r²SCAN on r²SCAN+rVV10 geometries run on amorphous phase of LaAlO₃, one H2O molecule, guest in the most stable position of one cell, its centre 2.41 Å from the nearest atom of the empty glass, nearest guest–host pair H–O at 1.53 Å (remark: not checked against measurements; a learned potential made the glass; for the intact gas, which may also react with the glass) finished: incorporation energy relative to the isolated gas species (negative if bound) = -0.89 eV
HSE06 on r²SCAN geometries run on amorphous In-Ga-O with In:Ga = 2:1, O atom (bonded to 4 In at 2.07 to 2.46 Å), quenched sample no. 7, free of defects (remark: such values missed their lab check; a learned potential made the glass) finished: C_Q (e²qQ/h) of ¹⁷O = 2.10 MHz
HSE06 on r²SCAN geometries run on amorphous In-Ga-Zn oxide (In:Ga:Zn = 3:1:1), In atom (neighbours O at 2.07, 2.15, 2.21 and 2.34 Å; nearest metal In at 3.02 Å; 2.2 Å from the defect) with the most spin in its sphere at an O vacancy holding one H (charge 0; as H on metal; the missing O was bonded to 1 In and 3 Zn; nearest metals Zn at 2.0 Å, Zn at 2.0 Å, In at 2.2 Å, Zn at 2.8 Å and In at 3.0 Å) (remark: not checked against measurements; a learned potential made the glass; it may ionize in a larger cell; this method's Ga and In couplings were 30 to 70% too small in two measured radicals; the isotropic part lacks core polarization; this form is never the stable one in HSE06) finished: ¹¹⁵In hyperfine tensor average (Axx + Ayy + Azz)/3 = 2367 MHz, smallest-magnitude principal value of the ¹¹⁵In hyperfine tensor = 2309 MHz, ¹¹⁵In hyperfine coupling tensor principal component (intermediate in magnitude) = 2314 MHz, ¹¹⁵In A-tensor principal value (largest by absolute value) = 2477 MHz
r²SCAN + one-dimensional multiphonon theory with HSE06 coupling run on β-Ga₂O₃ (No. 12), zirconium replacing gallium next to a missing gallium atom (ZrGa–VGa), first Ga site 4-coordinate by O, mean 1.84 Å, second Ga site 4-coordinate by O, mean 1.84 Å, spin-only moments 2 μB (charge +2) and 1 μB (charge +1) (remark: the same atoms are lower as another defect; one charge is never the lowest (negative U); the spin is unsure; the pair isn't bound at some charges; one vibration describes it poorly; the host also self-traps holes; from an extrapolated curve; other routes probably dominate; the repulsion is overstated; such values missed their lab check badly, and real capture can be far faster) finished: hole trapping cross-section at room temperature, direct multiphonon mechanism, trap charge +1 before capture = 6.4e-24 cm²